Simulation summary

(130) Pt3Ge2 surface (Cmcm, orthorhombic), outermost layer Pt, subsurface Ge by r2SCAN => vertical relaxation of surface platinum (negative towards the centre of the slab) -0.53 Å
(10-1) Pb6Se5 surface (C2/m, monoclinic), outermost layer Pb6Se5, subsurface Pb6Se5 by r2SCAN+rVV10 => mean tensile surface stress (τ11 + τ22)/2 -0.4 N/m
MgPSeS2 (C2/m, monoclinic), S vacancy (VS) by r2SCAN+rVV10 with HSE06 band edges => number of singly occupied orbitals in the +1 charge state 1, number of singly occupied orbitals in the 0 charge state 0.00, number of singly occupied orbitals in the -1 charge state 1, number of singly occupied orbitals in the -2 charge state 0.00
alpha-quartz SiO2, B–C defect pair (BSi–CSi) by r2SCAN => (0/-1) charge transition level above the VBM 2.29 eV
(110) tetragonal TiPbO3 surface, outermost layer half a layer of O, subsurface PbTiO by r2SCAN => vertical relaxation of surface oxygen (negative towards the centre of the slab) -0.14 Å
Al2Se3 (Cc, monoclinic), As-for-Se substitution (AsSe), at (0.16, 0.08, 0.38), Wyckoff 4a by r2SCAN+rVV10 with HSE06 band edges => number of singly occupied orbitals in the +1 charge state 0.00, number of singly occupied orbitals in the 0 charge state 1, number of singly occupied orbitals in the -1 charge state 0.00
diamond cubic Si (Fd-3m), Ga on Si's site next to S on Si's site by r2SCAN => (+1/0) charge transition level above the VBM 0.63 eV
Y2AgSe (Cmcm), (110) surface, ending in Ag over Y by r2SCAN => mean tensile surface stress (τ11 + τ22)/2 1.0 N/m
LaTixPd1−xO3 (x = 0.25) (Pnma, orthorhombic), random solid solution by r2SCAN+U => formation energy -2.63 eV/atom
(111) Au5Ca surface (F-43m, cubic), outermost layer half a layer of Au, subsurface Au and Ca and, on the other side, outermost layer half a layer of Au, subsurface 3 Au by r2SCAN => avg. surface energy γs 0.88 J/m^2, half the trace of the mean surface stress tensor (tensile positive) 1.3 N/m
monoclinic Ga2O3, Al–C defect pair (AlGa–CO) by HSE06 (remark: Al_Ga–C_O(+2) has rearranged away from the named sites; the host may rearrange around Al_Ga–C_O(+2)) => (+2/0) charge transition level above the VBM 2.45 eV, (+2/0) charge transition level below the CBM 1.74 eV
(110) Al3Ni2La surface (Cmcm, orthorhombic), outermost layer half a layer of Al, subsurface Al and, on the other side, outermost layer half a layer of Al, subsurface La by r2SCAN => avg. surface energy γs 1.56 J/m^2, half the trace of the mean surface stress tensor (tensile positive) 1.3 N/m
(11-1) SnCdCu2Te3S surface (Cm, monoclinic), outermost layer Cu, subsurface Te, from the bulk band edges by HSE06 => ionization potential 5.65 eV
Ba3GeO5 (P4/ncc) by r2SCAN => formation energy -2.74 eV/atom
Ga2Ag2Se3S (C2, monoclinic), Ga vacancy (VGa) by HSE06 (remark: further charges may be stable) => (+1/0) charge transition level above the VBM 0.47 eV, (+1/0) charge transition level below the CBM 1.17 eV, (0/-1) charge transition level above the VBM 0.56 eV, (0/-1) charge transition level below the CBM 1.08 eV, (-1/-3) charge transition level above the VBM 1.19 eV, (-1/-3) charge transition level below the CBM 0.45 eV
CdMg5O6 (C2/m, monoclinic), Mg vacancy (VMg), 4h position, fractional coordinates 0, 0.17, 0.5 by r2SCAN with HSE06 band edges (remark: further charges may be stable) => number of singly occupied orbitals in the -1 charge state 1, number of singly occupied orbitals in the -2 charge state 0.00